Calculated properties

| Formula | Case | Method | Remark | Result |
|---|---|---|---|---|
| protolytic ligand substitution of MoBr₄(g) with CH₃CH(CH₃)OH(g) that produces Mo(CH₃CH(CH₃)O)Br₃(g) and releases HBr(g) | - | ωB97M-V//ωB97X-D3(BJ) | this method missed its lab check on transition metals' reaction enthalpies | reaction enthalpy ΔHr (298 K) 3.7 kJ mol⁻¹; ΔG of reaction at 100 °C and 1 bar 8.8 kJ mol⁻¹; ΔG of reaction at 200 °C and 1 bar 10.5 kJ mol⁻¹; ΔG of reaction at 300 °C and 1 bar 12.2 kJ mol⁻¹; ΔG of reaction at 400 °C and 1 bar 13.8 kJ mol⁻¹ |
| the gas-phase silylation Mo(CH2CHCH2)Cp(CO)2 + SiH2Cl2 → Mo(SiHCl2)Cp(CO)2 + CH3CHCH2 | - | r2SCAN-D4//ωB97X-D3(BJ) | not checked against measurements; an atom bridges the metal and another atom in the product | reaction enthalpy ΔHr (298 K) 7.9 kJ mol⁻¹ |
| gas-phase abstraction by OH from Ni(dmap)2, giving Ni(CH₃N(CH₂)CH₂CH(CH₃)O)(dmap) and H₂O | dmap: 1-dimethylamino-2-propoxide | PW6B95-D3(BJ)//ωB97X-D3(BJ) (ωB97X-V for some structures) | the same calculation in ωB97M-V missed its lab check on transition metals' reaction enthalpies; spin-contaminated | reaction enthalpy ΔHr (298 K) -122.2 kJ mol⁻¹ |
| metathesis reaction WH₂(O)F₂ + AlH₃ → WH₃(O)F + AlH₂F in the gas phase | - | CCSD(T)//ωB97X-D3(BJ) | not checked against measurements | reaction enthalpy ΔHr (298 K) -105.8 kJ mol⁻¹ |
| gas-phase silylation NbCp(CO)4 + SiH4 → Nb(SiH3)(CO)4 + CpH | - | PBE0-D3(BJ)//ωB97X-D3(BJ) | not checked against measurements; an atom bridges the metal and another atom in the product | reaction enthalpy ΔHr (298 K) 246.4 kJ mol⁻¹ |
| the gas-phase protolysis BBr2NH2 + NH3 → BBr(NH2)2 + HBr | - | r2SCAN-D4//ωB97X-D3(BJ) | - | reaction enthalpy ΔHr (298 K) -25.7 kJ mol⁻¹ |
| gas-phase proton-transfer reaction PtF₅I + HI → PtF₄I₂ + HF | - | PW6B95-D3(BJ)//ωB97X-D3(BJ) | the same calculation in ωB97M-V missed its lab check on transition metals' reaction enthalpies; strong spin-orbit coupling is left out | reaction enthalpy ΔHr (298 K) -151.0 kJ mol⁻¹ |
| gas-phase abstraction Sc(acac)3 + H → Sc(CH3C(O)CHC(CH2)O)(acac)2 + H2 | acac: acetylacetonate | PW6B95-D3(BJ)//ωB97X-D3(BJ) | the same calculation in ωB97M-V missed its lab check on transition metals' reaction enthalpies | reaction enthalpy ΔHr (298 K) -45.1 kJ mol⁻¹ |
| the gas-phase ligand exchange IrCl(CO)3 + SiH2I2 → IrI(CO)3 + SiH2ClI | - | ωB97M-V//ωB97X-D3(BJ) | not checked against measurements | reaction enthalpy ΔHr (298 K) -49.1 kJ mol⁻¹; ΔG of reaction at 100 °C and 1 bar -49.8 kJ mol⁻¹; ΔG of reaction at 200 °C and 1 bar -50.0 kJ mol⁻¹; ΔG of reaction at 300 °C and 1 bar -50.2 kJ mol⁻¹; ΔG of reaction at 400 °C and 1 bar -50.3 kJ mol⁻¹ |
| gas-phase addition Mo((CH3)3CN)2Cl2 + N2H4 → Mo((CH3)3CNH)((CH3)3CN)(NH2NH)Cl2 | - | PBE0-D3(BJ)//ωB97X-D3(BJ) | not checked against measurements | reaction enthalpy ΔHr (298 K) -65.1 kJ mol⁻¹ |
| gas-phase proton-transfer reaction SiH₂I₂ + HBr → SiH₂BrI + HI | - | r2SCAN-D4//ωB97X-D3(BJ) | - | reaction enthalpy ΔHr (298 K) -9.7 kJ mol⁻¹ |
| gas-phase reaction MoCp2 + Si(OH)(NH2)3 → MoH(OSi(NH2)3)Cp2 | second reactant: a molecular model of a silanol on nitride; surface modeled: silicon nitride | PBE0-D3(BJ)//ωB97X-D3(BJ) | not checked against measurements | reaction enthalpy ΔHr (298 K) -87.1 kJ mol⁻¹ |
| gas-phase oxidative addition of HI at Ir(C₂H₄)(acac) to form IrH(C₂H₄)(acac)I | acac: acetylacetonate | ωB97M-V//ωB97X-D3(BJ) | this method missed its lab check on transition metals' reaction enthalpies | reaction enthalpy ΔHr (298 K) -224.2 kJ mol⁻¹; ΔG of reaction at 100 °C and 1 bar -167.2 kJ mol⁻¹; ΔG of reaction at 200 °C and 1 bar -151.7 kJ mol⁻¹; ΔG of reaction at 300 °C and 1 bar -136.2 kJ mol⁻¹; ΔG of reaction at 400 °C and 1 bar -120.8 kJ mol⁻¹ |
| gas-phase proton-transfer reaction SiH₂I₂ + CH₃SH → SiH₂ISCH₃ + HI | - | PW6B95-D3(BJ)//ωB97X-D3(BJ) | - | reaction enthalpy ΔHr (298 K) 14.8 kJ mol⁻¹ |
| bimolecular gas-phase abstraction step SiCl₃ + RuCl₂(CO)₃ → SiCl₄ + RuCl(CO)₃ | - | ωB97M-V//ωB97X-D3(BJ) | this method missed its lab check on transition metals' reaction enthalpies | reaction enthalpy ΔHr (298 K) -179.9 kJ mol⁻¹; ΔG of reaction at 100 °C and 1 bar -174.3 kJ mol⁻¹; ΔG of reaction at 200 °C and 1 bar -172.9 kJ mol⁻¹; ΔG of reaction at 300 °C and 1 bar -171.5 kJ mol⁻¹; ΔG of reaction at 400 °C and 1 bar -170.0 kJ mol⁻¹ |
| gas-phase protolysis Pt(CH3)Cp(OH)2 + H2O → PtCp(OH)3 + CH4 | - | CCSD(T)//ωB97X-D3(BJ) | the same calculation in ωB97M-V missed its lab check on transition metals' reaction enthalpies | reaction enthalpy ΔHr (298 K) 32.4 kJ mol⁻¹ |
| gas-phase proton-transfer reaction SnH₂Cl₂ + H₂ → SnH₃Cl + HCl | - | PBE0-D3(BJ)//ωB97X-D3(BJ) | - | reaction enthalpy ΔHr (298 K) 70.4 kJ mol⁻¹ |
| vapor-phase oxidative addition (OA) step RhCl(CO)₂ + H₂S → RhH(SH)Cl(CO)₂ | - | CCSD(T)//ωB97X-D3(BJ) | the same calculation in ωB97M-V missed its lab check on transition metals' reaction enthalpies | reaction enthalpy ΔHr (298 K) -41.4 kJ mol⁻¹ |
| gas-phase abstraction Cu(P(CH3)3)Cp + OH → Cu(P(CH2)(CH3)2)Cp + H2O | - | PBE0-D3(BJ)//ωB97X-D3(BJ) | the same calculation in ωB97M-V missed its lab check on transition metals' reaction enthalpies | reaction enthalpy ΔHr (298 K) -73.4 kJ mol⁻¹ |
| gas-phase reaction Si(CH3)2(N(CH3)2)2 + Si(NH2)(OSiH3)3 → Si(CH3)2(NH2)(N(CH3)2) + Si(OSiH3)3(N(CH3)2) | second reactant: a molecular model of an amino group on oxide; surface modeled: silicon oxynitride | PBE0-D3(BJ)//ωB97X-D3(BJ) | not checked against measurements | reaction enthalpy ΔHr (298 K) -0.3 kJ mol⁻¹ |
| metathesis reaction WH(O)₂Cl + AlH₃ → WH₂(O)₂ + AlH₂Cl in the gas phase | - | CCSD(T)//ωB97X-D3(BJ) | not checked against measurements | reaction enthalpy ΔHr (298 K) -10.0 kJ mol⁻¹ |
| the gas-phase ligand exchange NbHCl4 + BH3 → NbH2Cl3 + BH2Cl | - | CCSD(T)//ωB97X-D3(BJ) | not checked against measurements | reaction enthalpy ΔHr (298 K) 31.1 kJ mol⁻¹ |
| gas-phase proton-transfer reaction SiCl(CH₃)₃ + HBr → SiBrCl(CH₃)₂ + CH₄ | - | PBE0-D3(BJ)//ωB97X-D3(BJ) | - | reaction enthalpy ΔHr (298 K) -95.3 kJ mol⁻¹ |
| gas-phase reaction Ru(cymene)(chd) + CH₃ → Ru(cyclo[C(C(CH₃)₂)CHCHC(CH₃)CHCH])(chd) + CH₄ | chd: 1,3-cyclohexadiene, cymene: p-cymene | ωB97M-V//ωB97X-D3(BJ) | this method missed its lab check on transition metals' reaction enthalpies | reaction enthalpy ΔHr (298 K) -68.3 kJ mol⁻¹; ΔG of reaction at 100 °C and 1 bar -69.5 kJ mol⁻¹; ΔG of reaction at 200 °C and 1 bar -69.4 kJ mol⁻¹; ΔG of reaction at 300 °C and 1 bar -69.2 kJ mol⁻¹; ΔG of reaction at 400 °C and 1 bar -68.8 kJ mol⁻¹ |
| vapor-phase oxidative addition (OA) step RuCl₄ + N₂H₄ → Ru(NH₂)₂Cl₄ | - | r2SCAN-D4//ωB97X-D3(BJ) | the same calculation in ωB97M-V missed its lab check on transition metals' reaction enthalpies; a ground state's spin is unsure; spin-contaminated; a species has a lower, rearranged form; the path may end in a higher isomer of the product | reaction enthalpy ΔHr (298 K) -73.3 kJ mol⁻¹ |
| the gas-phase protolysis Ru(CH3)Cp(CO)2 + HCOOH → Ru(HCOO)Cp(CO)2 + CH4 | - | PW6B95-D3(BJ)//ωB97X-D3(BJ) | the same calculation in ωB97M-V missed its lab check on transition metals' reaction enthalpies | reaction enthalpy ΔHr (298 K) -61.9 kJ mol⁻¹ |
| gas-phase ligand exchange Co(EtCp)2 + AlH3 → CoH(EtCp) + AlH2(EtCp) | - | r2SCAN-D4//ωB97X-D3(BJ) | not checked against measurements | reaction enthalpy ΔHr (298 K) 116.2 kJ mol⁻¹ |
| gas-phase reaction of the rhodium amidinate complex Rh(Me-amd)(CO)₂ with atomic chlorine to form Rh(CH₃NC(CH₃)NCH₂)(CO)₂ and HCl | Me-amd: N,N'-dimethylacetamidinate | r2SCAN-D4//ωB97X-D3(BJ) | the same calculation in ωB97M-V missed its lab check on transition metals' reaction enthalpies | reaction enthalpy ΔHr (298 K) -89.1 kJ mol⁻¹ |
| the gas-phase protolysis Hf(N(CH3)2)3Cp + CH3OH → Hf(N(CH3)2)3(CH3O) + CpH | - | r2SCAN-D4//ωB97X-D3(BJ) | the same calculation in ωB97M-V missed its lab check on transition metals' reaction enthalpies | reaction enthalpy ΔHr (298 K) 4.3 kJ mol⁻¹ |
| gas-phase abstraction Nb((CH3)3CN)(N(CH3)2)3 + OH → Nb(CH3C(CH2)(CH3)N)(N(CH3)2)3 + H2O | - | r2SCAN-D4//ωB97X-D3(BJ) | the same calculation in ωB97M-V missed its lab check on transition metals' reaction enthalpies | reaction enthalpy ΔHr (298 K) -68.7 kJ mol⁻¹ |
| gas-phase silyl group transfer between ScBr₃ and SiHCl₃ producing Sc(SiCl₃)Br₂ and HBr | - | ωB97M-V//ωB97X-D3(BJ) | not checked against measurements; an atom bridges the metal and another atom in the product | reaction enthalpy ΔHr (298 K) 145.9 kJ mol⁻¹; ΔG of reaction at 100 °C and 1 bar 148.6 kJ mol⁻¹; ΔG of reaction at 200 °C and 1 bar 149.9 kJ mol⁻¹; ΔG of reaction at 300 °C and 1 bar 151.2 kJ mol⁻¹; ΔG of reaction at 400 °C and 1 bar 152.4 kJ mol⁻¹ |
| gas-phase proton-transfer reaction Ta(CH₃O)₄(NH₂) + NH₃ → Ta(CH₃O)₃(NH₂)₂ + CH₃OH | - | ωB97M-V//ωB97X-D3(BJ) | this method missed its lab check on transition metals' reaction enthalpies | reaction enthalpy ΔHr (298 K) 49.1 kJ mol⁻¹; ΔG of reaction at 100 °C and 1 bar 45.3 kJ mol⁻¹; ΔG of reaction at 200 °C and 1 bar 43.8 kJ mol⁻¹; ΔG of reaction at 300 °C and 1 bar 42.3 kJ mol⁻¹; ΔG of reaction at 400 °C and 1 bar 40.6 kJ mol⁻¹ |